We ran r²SCAN+rVV10 on Al(100) + 6.3 Br/nm² (adsorbed on the bare surface) (1.27 nm^2 surface supercell) (remark: a rebuilt layer, which a real surface needn't reach; from a provisional projection) and found that its average Br–Al ICOHP of added Br bonded to 2 Al is -3.58 eV and its ICOBI-derived mean bond order of Br–Al bonds formed by added Br having 2 Al in the first coordination shell is 0.51.